Simulation summary

| formula | space group | case | functional | result |
|---|---|---|---|---|
| In3PO7 | #160 | - | TASK | CBM effective mass 0.36 mₑ |
| VReS3Te | P3m1 | on the lattice of MoReS3Te | r2SCAN+D3(BJ) | calculated E_g 0.00 eV |